Calculated properties

With r2SCAN+rVV10, we obtain for a single Co adatom on Ru(0001) with Ti in a quarter of its top layer (remark: the added element's arrangement is assumed) a nearest Ru neighbor distance in the transition-state geometry of the most favorable hop of 2.31 Å, a height h at the TS of the most favorable hop, above the top atom of the clean surface of 1.80 Å, a q_Bader at the saddle point of the easiest hop of 0.00 e and an unsigned Hirshfeld spin moment of the adatom in the transition state for the easiest hop of 2.10 μ_B.